{"formula": "otherwise hydrogen-terminated Si(001) 2x1 surface", "case": "reaction PH2* + H* → PH* + H2(g) (elimination from an adsorbed fragment; the group's H leaves with the other site's H, and its P atom bonds to that site) at neighbouring atoms of two dimers in one row (Si-PH2 and Si-H), surface supercell of 2.36 nm²", "xc": "HSE06-D3(BJ)//r²SCAN+rVV10", "remark": "not checked against measurements", "Ea [eV]": 2.42, "energy barrier of the reverse surface reaction, from adsorbed products [eV]": 0.83}
{"formula": "methylated amorphous SiO2 (a model of SiOCH), with 2.8 Si-CH3 and 1.4 OH per nm²", "case": "reaction Mo(C6H6)2 → Mo(C6H6)* + C6H6, 1.45 nm² cell", "xc": "rev-vdW-DF2//r²SCAN+rVV10", "remark": "r2SCAN+rVV10 missed its lab check on barriers; a lower path may exist; from a constrained structure, not a true saddle; one patch of a glass that a learned potential made; the slab may have a lower form", "ΔE‡ (from the adsorbed state) [eV]": 1.46}
{"formula": "2×1-reconstructed Si(001) with unrebonded SB steps, otherwise H-terminated", "case": "reaction Cl* + H* → HCl(g) (recombinative desorption) at two neighbouring atoms of a step's edge (Ge-Cl and Ge-H), surface supercell of 4.73 nm²", "xc": "rev-vdW-DF2//r²SCAN+rVV10", "remark": "r2SCAN+rVV10 missed its lab check on barriers; a spin crossing wasn't calculated; a state with two lone dangling bonds may have a lower, spin-polarized form; the saddle may be that of another motion", "Ea [eV]": 1.97, "energy barrier of the reverse surface reaction, from adsorbed products [eV]": 0.11}
{"formula": "a-SiBCN (8 at.% H, Si28B24N54C8H10 supercell)", "case": "reaction Si-C + H2 → Si-H + H-C of one molecule with one Si-C bond, for the bond with the lowest-energy transition state found", "xc": "r²SCAN on r²SCAN+rVV10 geometries", "remark": "barely checked against measurements; the glass is a bond-switching model; this glass's gap and easiest reactions may be those of defects; probably about 0.2 eV too low, to judge by coupled cluster on molecules; the attacked bond doesn't fully break", "E_act with respect to the molecule's most favorable state next to the bond [eV]": 0.94}